## SrReO3 in Pm-3m
r²SCAN results
E_form: -2.3 eV/atom

## MgRu2O6 in P312
r²SCAN results
calculated bandgap energy: 0.0 eV

## KCu2NbS4 in P-42m
HSEsol results
total magnetic moment per atom: 0.0 Bohr magnetons per atom

## Co3NiH2 in P-3m1
r2SCAN+rVV10 results
E_form: 0.0 eV/atom

## CsCrI3 in C2/c
r2SCAN+rVV10 results
theoretical density: 4.85 g/cc
energy above the convex hull of competing phases: -6 meV per atom
cohesive energy: 2.87 eV/atom

## LuCu2ScS4 in P2/m
HSEsol results
calculated bandgap energy: 2.0 eV

## CoMnO3(OH) in Pm
HSE06 results
calculated bandgap energy: 2.5 eV

## MgBe2P2 in P-3m1
HSE06 results
calculated E_g (direct): 3.53 eV
theoretical density: 2.44 g/cc
energy above the convex hull of competing phases: -87 meV per atom

## In2Th3I14 in C2
r2SCAN+rVV10 results
total magnetic moment per atom: 0.0 Bohr magnetons per atom

## Li2Fe(SO4)2 in P-3
r2SCAN+U results
theoretical density: 2.89 g/cc
energy above the convex hull of competing phases: 18 meV per atom

## KTaSe3 in Cmc2_1
HSE06 results
calculated E_g (direct): 0.36 eV
theoretical density: 5.18 g/cc

## Li2Ni3Co2O8 in P-1
r²SCAN results
volume per atom: 9 Å^3/atom